We ran hybrid DFT (HSE06) on K2Cd2STeSe [Cm] ((001) plane strained biaxially by -0.75%) and found that its distance from Se to its farthest first-shell neighbor is 2.754 angstrom and its ε_⊥ (normal to the (001) plane) is 0.663 %.
When antimony selenoiodide [Pnma] ((001) plane strained biaxially by +1.5%) is calculated with r²SCAN+D3(BJ), the distance from Se to its farthest first-shell neighbor is 2.819 angstrom and the ε_⊥ (normal to the (001) plane) is -1.296 %.
We ran DFT (r2SCAN) on Ta2Se3 [P2_1/m] ((001) plane strained biaxially by -3%) and found that its distance from Se to its farthest first-shell neighbor is 2.920 angstrom and its ε_⊥ (normal to the (001) plane) is 2.294 %.
When W4S3Se5 [Pm] ((001) plane strained biaxially by +0.8%) is calculated with r²SCAN+D3(BJ), the distance from Se to its farthest first-shell neighbor is 2.538 angstrom and the ε_⊥ (normal to the (001) plane) is -0.320 %.
We ran hybrid DFT (HSE06) on Al3GaSe6 [Cm] ((001) plane strained biaxially by +1.5%) and found that its distance from Se to its farthest first-shell neighbor is 2.478 angstrom and its ε_⊥ (normal to the (001) plane) is -0.628 %.
When V2SSe3 [Pmn21] (+3% biaxial strain in the (001) plane) is calculated with r²SCAN+rVV10, the distance from Se to its farthest first-shell neighbor is 2.596 angstrom and the ε_⊥ (normal to the (001) plane) is -3.249 %.
We ran DFT (PBEsol) on CaAg2PbSSe3 [P1] (P = 1.5 GPa) and found that its distance from Se to its farthest first-shell neighbor is 3.231 angstrom and its volumetric strain is -3.752 %.
When C4H9NO2Se [P-1] is calculated with r²SCAN+D3(BJ), the distance from Se to its farthest first-shell neighbor is 1.468 angstrom.